Computed values

When Ga$_3$Al$_2$PAs$_4$ [#160] is calculated with DFT (PBE), the lattice parameter along the a axis is 4.027 Å, the c-axis length is 49.30 Å, the mass density is 4.271 g/cc and the ⟨d$_{NN}$⟩ is 2.452 Å. We ran DFT (PBE) on Sr$_2$ZrSnO$_6$ [#87] (+1% biaxial strain in the (110) plane) and found that its volume per atom is 14.4 Å³ per atom. When Cs$_2$CdSeSO$_6$ [#160] (at 3 GPa) is calculated with DFT (PBEsol) (remark: doubtful), the hole eff. mass (directional harmonic avg.) is 2.281 m₀. When NaAgSc$_2$S$_4$ [#12] (at 1 GPa) is calculated with DFT (PBE), the calculated direct gap E$_g$,dir is 1.472 eV.